Task: estimate the r2SCAN result for Ag6Zn6Bi in Immm.
Answer: N(E_F) with SOC 0.26 per eV per atom

Task: estimate the r2SCAN result for YNi6Pt6 in Immm.
Answer: N(E_F) with SOC 0.87 per eV per atom and E_coh with spin-orbit coupling 5.13 eV per atom

Task: estimate the r2SCAN result for Sc3ZrPt4 in I4/mmm.
Answer: N(E_F) with SOC 0.66 per eV per atom and E_coh with spin-orbit coupling 5.97 eV per atom

Task: estimate the r2SCAN+rVV10 result for Cs3GaPu2Br9 in P-3m1.
Answer: N(E_F) with SOC 0.45 per eV per atom

Q: What does r2SCAN give for Sc5Mg2Ir2Au in P4/mbm?
A: The N(E_F) with SOC is 0.89 per eV per atom.

Task: estimate the r2SCAN result for NiPt6Sb in Fmmm.
Answer: N(E_F) with SOC 0.88 per eV per atom

Task: estimate the r2SCAN result for Mg3Rh3Sn in R-3m.
Answer: N(E_F) with SOC 0.15 per eV per atom

Q: What does r2SCAN give for TaCo2Zn in Fm-3m?
A: The N(E_F) with SOC is 0.28 per eV per atom and the E_coh with spin-orbit coupling is 4.78 eV per atom.

Task: estimate the r2SCAN result for Sc3TiSn2N2 in P3m1.
Answer: N(E_F) with SOC 0.36 per eV per atom

Q: What does r2SCAN give for Pd6AgAu in C2/m?
A: The N(E_F) with SOC is 1.14 per eV per atom.

Q: What does r2SCAN give for Hf2V2Ru in I4/mmm?
A: The N(E_F) with SOC is 0.56 per eV per atom and the E_coh with spin-orbit coupling is 5.83 eV per atom.

Task: estimate the r2SCAN+rVV10 result for Na8I3Br4 in C2/m.
Answer: N(E_F) with SOC 0.07 per eV per atom